Computed values

Task: estimate the GGA-PBEsol result for a (110) slab of Mg₃Sr₄Zn₂ (~8 Å thick, indexed on the ordered crystal's axes, outermost Zn replaced by In).
Answer: mean distance to the closest neighbouring atom 3.080 Å, thickness between the outermost atoms 7.883 Å and separation between a replacement atom and the closest atom in the rest of the thin film 2.906 Å

Q: What does HSE give for distorted perovskite CaHfS₃(100) surface (slab thickness = 13.9 Å)?
A: The mean distance to the closest neighbouring atom is 2.517 Å, the slab thickness between the outermost nuclei is 12.85 Å and the minimum distance between any two atoms is 2.346 Å.

Q: What does r²SCAN give for AsCuGeS(112̄0) surface (space group R3m) (slab thickness = 3.8 Å)?
A: The mean distance to the closest neighbouring atom is 2.238 Å, the slab thickness between the outermost nuclei is 2.346 Å and the minimum distance between any two atoms is 2.202 Å.

Task: estimate the r2SCAN+D3(BJ) result for a 2D form of GeSeTe (space group Pmm2) (5-layer-thick film).
Answer: mean distance to the closest neighbouring atom 2.470 Å, thickness between the outermost atoms 26.76 Å and mean layer spacing 5.885 Å

Q: What does HSE give for CaMg₅Se₆(010) surface (space group C2/m) (slab thickness = 5.9 Å)?
A: The mean distance to the closest neighbouring atom is 2.703 Å, the slab thickness between the outermost nuclei is 4.098 Å and the minimum distance between any two atoms is 2.634 Å.

Task: estimate the r²SCAN result for the (010) surface of Ba4Sr2Ca3 (space group C2/m) (4.7 Å film).
Answer: mean distance to the closest neighbouring atom 4.188 Å, slab thickness between the outermost nuclei 3.500 Å and minimum distance between any two atoms 4.134 Å

Task: estimate the HSE result for CsF₆FeGa(112̄0) surface (space group P312) (slab thickness = 5.4 Å).
Answer: mean distance to the closest neighbouring atom 1.950 Å, slab thickness between the outermost nuclei 4.707 Å and minimum distance between any two atoms 1.774 Å

Task: estimate the r²SCAN result for AlBiS₂(001) surface (space group P2/c) (slab thickness = 11.8 Å).
Answer: mean distance to the closest neighbouring atom 2.433 Å, slab thickness between the outermost nuclei 10.35 Å and minimum distance between any two atoms 2.292 Å

Q: What does r²SCAN give for Ag₂Mg₄Sr(001) surface (space group P4₂/mnm) (slab thickness = 6.8 Å)?
A: The mean distance to the closest neighbouring atom is 2.861 Å, the slab thickness between the outermost nuclei is 4.424 Å and the minimum distance between any two atoms is 2.762 Å.

Task: estimate the GGA-PBEsol result for a (100) film of In8Al (about 10 Å thick, with Ga for the outermost In).
Answer: mean distance to the closest neighbouring atom 3.016 Å, thickness between the outermost atoms 7.717 Å and separation between a replacement atom and the closest atom in the rest of the thin film 2.935 Å

Task: estimate the r²SCAN result for AlRu₃Ti₂(110) surface (space group P4/mmm) (slab thickness = 8.6 Å).
Answer: mean distance to the closest neighbouring atom 2.574 Å, slab thickness between the outermost nuclei 6.441 Å and minimum distance between any two atoms 2.535 Å

Q: What does r²SCAN give for the (001) surface of Sc3GeS2 (space group Immm) (5.6 Å film)?
A: The mean distance to the closest neighbouring atom is 2.615 Å, the slab thickness between the outermost nuclei is 3.827 Å and the minimum distance between any two atoms is 2.567 Å.

Q: What does GGA-PBEsol give for a (100) film of TaVMo (about 8 Å thick (on the ordered crystal's own axes), with Ti for the outermost V)?
A: The mean distance to the closest neighbouring atom is 2.595 Å, the thickness between the outermost atoms is 6.179 Å and the separation between a replacement atom and the closest atom in the rest of the thin film is 2.639 Å.

Q: What does r²SCAN give for Au₃Rh₂Zn₄(0001) surface (space group P3̄m1) (slab thickness = 8.2 Å)?
A: The mean distance to the closest neighbouring atom is 2.549 Å, the slab thickness between the outermost nuclei is 6.609 Å and the minimum distance between any two atoms is 2.524 Å.

Task: estimate the r²SCAN result for NiSiZr(001) surface (space group I4/mmm) (slab thickness = 12.9 Å).
Answer: mean distance to the closest neighbouring atom 2.483 Å, slab thickness between the outermost nuclei 10.49 Å and minimum distance between any two atoms 2.355 Å

Q: What does r²SCAN give for AuNiPd₂(112̄0) surface (space group R3̄m) (slab thickness = 4.1 Å)?
A: The mean distance to the closest neighbouring atom is 2.561 Å, the slab thickness between the outermost nuclei is 2.905 Å and the minimum distance between any two atoms is 2.238 Å.

Task: estimate the r²SCAN result for the (10-10) surface of Pd2Bi (space group P-62m) (6.7 Å film).
Answer: mean distance to the closest neighbouring atom 2.712 Å, slab thickness between the outermost nuclei 4.639 Å and minimum distance between any two atoms 2.674 Å

Q: What does r²SCAN give for MgSn₄Te₅(112̄0) surface (space group R3̄m) (slab thickness = 6.6 Å)?
A: The mean distance to the closest neighbouring atom is 2.885 Å, the slab thickness between the outermost nuclei is 4.529 Å and the minimum distance between any two atoms is 2.716 Å.

Task: estimate the r²SCAN result for GaMg₄Sn₅(110) surface (space group P4/mmm) (slab thickness = 9.4 Å).
Answer: mean distance to the closest neighbouring atom 3.096 Å, slab thickness between the outermost nuclei 7.096 Å and minimum distance between any two atoms 3.028 Å

Task: estimate the GGA-PBEsol result for GaIr₂Ni₅(110) surface (space group Fmmm) (slab thickness = 6.3 Å).
Answer: mean distance to the closest neighbouring atom 2.504 Å, slab thickness between the outermost nuclei 4.441 Å and minimum distance between any two atoms 2.468 Å

Q: What does r²SCAN give for the (001) surface of AuZn5 (space group P21/m) (11.3 Å film)?
A: The mean distance to the closest neighbouring atom is 2.636 Å, the slab thickness between the outermost nuclei is 9.834 Å and the minimum distance between any two atoms is 2.600 Å.

Task: estimate the HSE result for ordered PbSe₀.₅Te₀.₅(100) surface (space group Pmn2₁) (slab thickness = 11.1 Å).
Answer: mean distance to the closest neighbouring atom 2.913 Å, slab thickness between the outermost nuclei 9.153 Å and minimum distance between any two atoms 2.713 Å

Task: estimate the r²SCAN result for CGe₅Si₄(112̄0) surface (space group R3m) (slab thickness = 7.6 Å).
Answer: mean distance to the closest neighbouring atom 2.243 Å, slab thickness between the outermost nuclei 6.785 Å and minimum distance between any two atoms 1.850 Å

Task: estimate the GGA-PBEsol result for a (0001) slab of In₃Ir₂ (thickness ~11 Å, Ga replacing the outermost In atoms).
Answer: mean distance to the closest neighbouring atom 2.638 Å, thickness between the outermost atoms 8.849 Å and separation between a replacement atom and the closest atom in the rest of the thin film 2.533 Å

Task: estimate the r²SCAN result for MgPt₂Si₂(010) surface (space group C2/m) (slab thickness = 13.7 Å).
Answer: mean distance to the closest neighbouring atom 2.452 Å, slab thickness between the outermost nuclei 12.73 Å and minimum distance between any two atoms 2.316 Å

Q: What does r²SCAN give for Ca₃Mg₄(101) surface (space group I4/mmm) (slab thickness = 11.1 Å)?
A: The mean distance to the closest neighbouring atom is 3.218 Å, the slab thickness between the outermost nuclei is 10.22 Å and the minimum distance between any two atoms is 3.015 Å.

Q: What does HSE06+D3 give for a 2D form of Br₂FKSn (space group P2₁/m) (2-layer-thick film)?
A: The mean distance to the closest neighbouring atom is 2.560 Å, the thickness between the outermost atoms is 14.58 Å and the mean layer spacing is 8.442 Å.

Task: estimate the r²SCAN result for Ni₃Ta₂Zn(101̄0) surface (space group P6₃/mmc) (slab thickness = 12.6 Å).
Answer: mean distance to the closest neighbouring atom 2.468 Å, slab thickness between the outermost nuclei 11.26 Å and minimum distance between any two atoms 2.279 Å

Q: What does HSE give for BiClMnS₂(010) surface (space group Pnma) (slab thickness = 3.8 Å) (remark: not the ground state)?
A: The mean distance to the closest neighbouring atom is 2.438 Å, the slab thickness between the outermost nuclei is 2.853 Å and the minimum distance between any two atoms is 2.339 Å.

Q: What does r²SCAN give for the (101) surface of HfTi2Si2 (space group P4/mbm) (6.0 Å film)?
A: The mean distance to the closest neighbouring atom is 2.556 Å, the slab thickness between the outermost nuclei is 5.097 Å and the minimum distance between any two atoms is 2.471 Å.

Q: What does GGA-PBEsol give for CMg₂Y₆(001) surface (space group C2/m) (slab thickness = 22.7 Å)?
A: The mean distance to the closest neighbouring atom is 2.592 Å, the slab thickness between the outermost nuclei is 20.28 Å and the minimum distance between any two atoms is 2.379 Å.

Q: What does r²SCAN give for the (110) surface of Mg4ZnSn3 (space group P4/mmm) (6.8 Å film)?
A: The mean distance to the closest neighbouring atom is 2.966 Å, the slab thickness between the outermost nuclei is 5.004 Å and the minimum distance between any two atoms is 2.746 Å.